Calculated properties

Within PBE, Al1 N2 Y1 (space group P3m1) (remark: doubtful: it includes the strain energy of another functional's geometry) is found to have a formation energy of -1.45 eV atom⁻¹. CdZnS2 (space group P3m1) (-3% biaxial strain in the (0001) plane) was studied in HSEsol, where its calculated energy gap equals 2.09 eV. Within PBEsol, Mo1 N2 Ti1 (space group P-3m1) is found to have a mean density of states in a window of roughly ±0.2 eV centred on EF of 0.278 states/eV per atom and a Fermi-surface average of vF of 3.607 10⁵ m/s. ordered In0.6Ga0.4As (space group Cm) (-3% biaxial strain in the (100) plane, other dimensions held) was studied in PBE, where its calculated energy gap equals 0.00 eV. ordered In0.25Ga0.75S (space group P3m1) was studied in PBE+D3(BJ), where its electron band mass equals 0.18 m₀. C1 Ga2 O1 (space group P3m1) was studied in SevenNet-l3i5 (machine-learned potential), where its cell volume per atom equals 12.8 Å³ per atom. Within WC, CuAl2-type chromium diantimonide (spins alternating (001) planes) (remark: doubtful: it includes the strain energy of another functional's geometry) is found to have an E − E(FM start) of 237.9 meV per Cr atom. Within PBEsol, ordered Ga0.75Al0.25N (space group Pm) (at 4 GPa) is found to have a distance from aluminum to the furthest atom in its first coordination sphere of 1.892 Å and a ΔV/V0 of -1.884 %. A nanosheet of MgI2 (magnesium diiodide) (-0.8% uniaxial strain in its plane, at right angles to a shortest lattice vector) was studied in HSE06@PBE, where its calculated energy gap equals 4.54 eV. Within PBE, Al1 In1 Pd1 (space group F-43m) is found to have a formation energy of -0.43 eV atom⁻¹. ordered Si0.5Sn0.5 (space group C2/c) (+1% biaxial strain in the (001) plane) was studied in PBE, where its a-axis length equals 8.666 Å, its b equals 8.662 Å, its c-axis lattice parameter equals 7.274 Å, its volumetric mass density equals 4.394 g/cm³, its mean NN distance equals 2.514 Å and its minimum distance from Si to its nearest neighbors equals 2.392 Å. Within PBE, InGa4As5 (space group Imm2) (+1% biaxial strain in the (001) plane) is found to have a distance from indium to the furthest atom in its first coordination sphere of 2.671 Å and an out-of-plane strain normal to (001) of -0.912 %. InAu3O2 (space group Pmma) was studied in r2SCAN (remark: doubtful: the average over energy may be far from the value at the Fermi level itself, and can even change the other way), where its mean density of states in a window of roughly ±0.4 eV centred on EF equals 0.157 states/eV per atom. As1 B1 In1 Sb1 (space group R3m) was studied in PBE+D3(BJ), where its mean density of states in a window of roughly ±0.2 eV centred on EF equals 0.373 states/eV per atom and its Fermi-surface average of vF equals 8.759 10⁵ m/s. Within PBE, simple cubic elemental tin is found to have a volumetric mass density of 6.757 g/cm³, a mean NN distance of 3.078 Å, an a-axis length of 3.078 Å and a mean distance d_avg of the 3 nearest atoms from the Sn site of 3.078 Å. Experiment gives Sn (I41/amd) a density of 7304 kg/m³ (293 K). Within PBE, Ca2 O6 Ti1 Zr1 (space group P4/mmm) is found to have a bulk modulus of 164 GPa.